Computed values

Compound	Symmetry	Method	Result	expt.
CdO	P6<sub>3</sub>/mmc, no. 194	r²SCAN	electron mass m* in the basal (ab) plane 0.10 m_e; m<sub>e</sub>*[001] 0.18 m_e	CdO (Fm-3m): electron mass 0.14 m_e
C<sub>19</sub>H<sub>15</sub>N<sub>3</sub>OS	P2<sub>1</sub>, no. 4	r2SCAN+rVV10	electron effective mass along a direction 5° from [10−1] 9.4 m_e; conduction-band effective mass along b 9.6 m_e; electron effective mass along a direction 2° from [101] 16 m_e	-
MnLaF<sub>5</sub>	C2/c, no. 15	r2SCAN+U	m<sub>e</sub>*[001] 20 m_e	-
AcCoN3	C2/m	r²SCAN	conduction-band effective mass along b 1.3 m_e; electron effective mass m<sub>e</sub>* at 4° from the (001) normal 1.4 m_e; electron effective mass at 4° from the a axis 3.0 m_e	-
KLiBeH4	P21/m	r²SCAN	electron effective mass m<sub>e</sub>* at 4° from the (001) normal 0.91 m_e; conduction-band effective mass along b 1.3 m_e; electron effective mass at 4° from the a axis 1.4 m_e	-
VAg<sub>2</sub>F<sub>7</sub>	C2/c, no. 15	r²SCAN	electron effective mass perpendicular to the bc plane 18 m_e	-
LaMnTeO6	C2/c	r2SCAN+U	conduction-band effective mass along b 2.7 m_e; electron effective mass at 14° from the normal to the bc plane 2.8 m_e; m<sub>e</sub>* (14° from [001]) 10 m_e	-
skutterudite Ir<sub>2</sub>Sn<sub>3</sub>S<sub>3</sub>	-	r²SCAN	electron mass m* in the basal (ab) plane 1.7 m_e; m<sub>e</sub>*[001] 0.58 m_e	-
MnSr<sub>2</sub>TlCl<sub>8</sub>	P2/m, no. 10	r2SCAN+U+rVV10	electron effective mass at 7° from the normal to the bc plane 11 m_e; conduction-band effective mass along b 34 m_e	-
InYSr<sub>2</sub>Te<sub>5</sub>	Cmc2<sub>1</sub>, no. 36	r2SCAN+rVV10	electron effective mass along the a axis 0.17 m_e; m<sub>e</sub>*[001] 0.29 m_e; conduction-band effective mass along b 29 m_e	-
Ag2AsPSe4	P1	r2SCAN+rVV10	electron effective mass at 9° from the a axis 0.40 m_e; electron effective mass along a direction 19° from [011] 0.47 m_e; electron effective mass along a direction 17° from [01−1] 1.2 m_e	-
NbUNa<sub>2</sub>O<sub>6</sub>	P4mm, no. 99	r2SCAN+U	electron mass m* in the basal (ab) plane 3.2 m_e; m<sub>e</sub>*[001] 25 m_e	-
UCr<sub>3</sub>Na<sub>3</sub>Se<sub>8</sub>	R-3m, no. 166	r²SCAN	electron mass m* in the basal (ab) plane 0.82 m_e; m<sub>e</sub>*[001] 2.3 m_e	-
U<sub>2</sub>YRb<sub>3</sub>Te<sub>6</sub>	C2/m, no. 12	r2SCAN+rVV10	electron effective mass along the a axis 0.37 m_e; conduction-band effective mass along b 0.37 m_e; effective mass of electrons along the ab-plane normal 0.71 m_e	-
V<sub>2</sub>MgI<sub>6</sub>	C2/m, no. 12	r2SCAN+U+rVV10	conduction-band effective mass along b 0.99 m_e; m<sub>e</sub>*[001] 1.9 m_e	-
NaDyIn2Cl6	R3	r2SCAN+rVV10	electron mass m* in the basal (ab) plane 1.3 m_e; m<sub>e</sub>*[001] 0.48 m_e	-
MnCu<sub>2</sub>Rb<sub>2</sub>Cl<sub>6</sub>	C2/m, no. 12	r2SCAN+U+rVV10	conduction-band effective mass along b 0.37 m_e; m<sub>e</sub>* (16° from [001]) 0.52 m_e; electron effective mass at 16° from the normal to the bc plane 0.56 m_e	-
Cu2S	R-3m	r²SCAN	electron mass m* in the basal (ab) plane 0.32 m_e; m<sub>e</sub>*[001] 0.23 m_e	-
AuSrBaN	Cmcm, no. 63	r2SCAN+rVV10	electron effective mass along the a axis 0.29 m_e; conduction-band effective mass along b 0.43 m_e; m<sub>e</sub>*[001] 0.79 m_e	-
Al<sub>2</sub>LiSbO<sub>6</sub>	R3, no. 146	r²SCAN	electron mass m* in the basal (ab) plane 0.45 m_e; m<sub>e</sub>*[001] 0.53 m_e	-
TiCoBi<sub>2</sub>O<sub>6</sub>	P2<sub>1</sub>/c, no. 14	r2SCAN+U	m<sub>e</sub>* (4° from [001]) 0.80 m_e; conduction-band effective mass along b 1.1 m_e; electron effective mass at 4° from the normal to the bc plane 2.2 m_e	-
C4H14F6N8S2Si	P-1	r2SCAN+rVV10	m<sub>e</sub>* (6° from [001]) 1.2 m_e; electron effective mass along a direction 8° from [1−10] 3.5 m_e; electron effective mass along a direction 8° from [110] 49 m_e	-
ZrN<sub>2</sub>H<sub>4</sub>F<sub>2</sub>	C2/m, no. 12	r2SCAN+rVV10	conduction-band effective mass along b 0.42 m_e; electron effective mass along a direction 29° from [101] 4.1 m_e	-
CsSb2Br7	P-1	r2SCAN+rVV10	electron effective mass along a direction 27° from [11−1] 1.3 m_e; electron effective mass along a direction 10° from [101] 2.5 m_e; effective electron mass at 13° to the b* axis 4.9 m_e	-
Na2CdF4	Pbam	r²SCAN	m<sub>e</sub>*[001] 0.53 m_e; conduction-band effective mass along b 0.57 m_e; electron effective mass along the a axis 0.60 m_e	-
tetragonal NbYO<sub>4</sub>	-	r²SCAN	electron mass m* in the basal (ab) plane 2.1 m_e; m<sub>e</sub>*[001] 28 m_e	-
C<sub>12</sub>H<sub>8</sub>CoN<sub>2</sub>O<sub>6</sub>	C2/c, no. 15	r2SCAN+rVV10	electron effective mass along a direction 19° from [101] 3.9 m_e; conduction-band effective mass along b 7.9 m_e; electron effective mass along a direction 15° from [10−1] 19 m_e	-
RuK<sub>2</sub>Br<sub>2</sub>Cl<sub>4</sub>	Fmmm, no. 69	r2SCAN+rVV10	electron effective mass along the a axis 3.0 m_e; m<sub>e</sub>*[001] 3.4 m_e	-
IrNd<sub>2</sub>K<sub>2</sub>O<sub>7</sub>	R-3c, no. 167	r²SCAN	electron mass m* in the basal (ab) plane 3.7 m_e; m<sub>e</sub>*[001] 24 m_e	-
C<sub>12</sub>H<sub>14</sub>ClN<sub>5</sub>O<sub>4</sub>	P-1, no. 2	r2SCAN+rVV10	electron effective mass at 4° from the a axis 6.8 m_e; effective electron mass along a direction 20° from [010] 22 m_e; electron effective mass m<sub>e</sub>* at 14° from the (001) normal 44 m_e	-
Tb<sub>3</sub>PmLi<sub>4</sub>Te<sub>8</sub>	R-3m, no. 166	r2SCAN+rVV10	electron mass m* in the basal (ab) plane 0.38 m_e; m<sub>e</sub>*[001] 0.50 m_e	-
Al<sub>2</sub>CaSiO<sub>6</sub>	Cc, no. 9	r²SCAN	electron effective mass at 13° from the a axis 0.43 m_e; conduction-band effective mass along b 0.47 m_e; electron effective mass m<sub>e</sub>* at 13° from the (001) normal 0.48 m_e	-